Simulation summary

Calculations on Ca2LaInSe3S (Pm) with MACE-MPA-0+D3(BJ) (machine-learned potential) yield a shear modulus (VRH average) of 22.30 GPa, a Young's modulus (Voigt–Reuss–Hill average) of 56.43 GPa, a highest Γ-point phonon frequency of the simulation cell of 211.9 cm^-1, a mixing enthalpy with respect to P2/m Ca₂LaInSe₄ and P2/m Ca₂LaInS₄ of 4.197 meV per atom, a νH of 0.265 and a longitudinal wave velocity of the polycrystalline aggregate of 3.867 km/s.